{"compound": "Ba2Ga4Hg3Pd", "space_group": "P-4m2", "method": "DFT (PBEsol)", "DOS within ~0.2 eV of EF [states/eV per atom]": 0.486}
{"compound": "Ag7Zn3", "space_group": "C2/m", "method": "DFT (r2SCAN)", "DOS within ~0.2 eV of EF [states/eV per atom]": 0.236}
{"compound": "BN3Zr4", "space_group": "Pm-3m", "method": "hybrid DFT (HSE06)", "V/N [Å³ per atom]": 12.4}
{"compound": "Ag4La5Sn", "space_group": "P4/mmm", "system": "sheared by +2.25% between the [110] and [001] axes", "method": "BLYP", "calculated band gap [eV]": 0.00}